According to ωB97M-V//r2SCAN+rVV10, H2O adsorbed on a full inhibitor layer of hexamethyldisilazane (bound by SiMe3(NHSiMe3) + H* → SiC3H9* + SiC3H11N; 2.5 per nm²) on amorphous HfO2 surface bearing 6.7 OH groups per nm² (1.19 nm² cell) (remark: r2SCAN+rVV10 missed its lab check on layers' densities and losses; one patch of a glass that a learned potential made) has an energy of molecular adsorption, with negative values meaning bound of -1.02 eV. At the rev-vdW-DF2//r2SCAN+rVV10 level, dichlorobis(cyclopentadienyl)hafnium adsorbed on amorphous SiO2 with 4.1 OH per nm² (1.45 nm² cell) (remark: not checked against measurements; one patch of a glass that a learned potential made; the reference surface relaxed to a lower form; the slab has a lower form) shows an energy of molecular adsorption, with negative values meaning bound of -1.22 eV. According to rev-vdW-DF2//r2SCAN+rVV10, HfCl4 adsorbed on a full inhibitor layer of acetylacetone (enol) (bound by Hacac → C5H7O2* + ½ H2; 2.5 per nm²) on bare Ru(0001) (1.57 nm² cell) (remark: not checked against measurements) has an energy of molecular adsorption, with negative values meaning bound of -0.99 eV. At the ωB97M-V//r2SCAN+rVV10 level, HfCl4 adsorbed on a-Si3N4 slab terminated by NH2 (4.3 nm⁻²) and NH (4.3 nm⁻²) (1.16 nm² cell) (remark: not checked against measurements; one patch of a glass that a learned potential made; the slab has a lower form) shows an energy of molecular adsorption, with negative values meaning bound of -2.29 eV. According to r2SCAN+rVV10, (dimethylamino)trimethylsilane adsorbed on hydroxylated rutile SnO2(110), with 4.7 terminal OH and 4.7 bridging OH per nm² (1.29 nm² cell) (remark: not checked against measurements; a lower, reacted state exists; sensitive to the slab's thickness) has an energy of molecular adsorption, with negative values meaning bound of -0.79 eV. At the optB88-vdW//r2SCAN+rVV10 level, HfCl4 adsorbed on a full inhibitor layer of 1,2-ethanedithiol (bound by ethanedithiol → C2H4* + 2 S* + H2; 2.0 per nm²) on bare (110) face of tungsten (1.48 nm² cell) (remark: not checked against measurements; the inhibitors move aside, over an unknown barrier) shows an energy of molecular adsorption, with negative values meaning bound of -1.05 eV. At the optB88-vdW//r2SCAN+rVV10 level, Mo(CO)6 adsorbed on a full inhibitor layer of isopropanol (bound by iPrOH + OH* → C3H7O* + H2O; 3.6 per nm²) on amorphous Al2O3 surface bearing 7.2 OH groups per nm² (1.11 nm² cell) (remark: not checked against measurements; one patch of a glass that a learned potential made; the slab has a lower form) shows an energy of molecular adsorption, with negative values meaning bound of -0.61 eV. According to r2SCAN+rVV10, dicarbonyl(cyclopentadienyl)cobalt adsorbed on TiN(100) (clean surface) (1.16 nm² cell) (remark: not checked against measurements; the adsorbed molecule has a nearly broken bond) has an energy of molecular adsorption, with negative values meaning bound of -2.20 eV. According to rev-vdW-DF2//r2SCAN+rVV10, bis(diethylamino)silane adsorbed on a full inhibitor layer of aniline (bound by aniline → C6H6N* + ½ H2; 2.6 per nm²), less one molecule per cell, on bare (110) face of molybdenum (1.54 nm² cell) (remark: not checked against measurements) has an energy of molecular adsorption, with negative values meaning bound of -2.57 eV. According to ωB97M-V//r2SCAN+rVV10, bis(ethylcyclopentadienyl)ruthenium adsorbed on a full inhibitor layer of acetic acid (bound by AcOH + OH* → C2H3O2* + H2O; 4.5 per nm²) on hydroxylated monoclinic ZrO2(-111), with 4.5 bridging OH per nm² (1.33 nm² cell) (remark: not checked against measurements) has an energy of molecular adsorption, with negative values meaning bound of -1.11 eV. At the optB88-vdW//r2SCAN+rVV10 level, HfCl4 adsorbed on a full inhibitor layer of aniline (bound by aniline + OH* → C6H6N* + H2O; 3.6 per nm²), less one molecule per cell, on wurtzite CoO(0001) with 5.7 bridging OH per nm² (a model of native cobalt oxide) (1.40 nm² cell) (remark: not checked against measurements; includes a rearrangement of the surface; this method nearly closes the oxide's gap) shows an energy of molecular adsorption, with negative values meaning bound of -2.64 eV. According to optB88-vdW//r2SCAN+rVV10, (ethylcyclopentadienyl)(pyrrolyl)ruthenium adsorbed on amorphous WO3 with 4.1 OH/nm² (model of the native oxide on W) (1.46 nm² cell) (remark: not checked against measurements; one patch of a glass that a learned potential made) has an energy of molecular adsorption, with negative values meaning bound of -1.62 eV.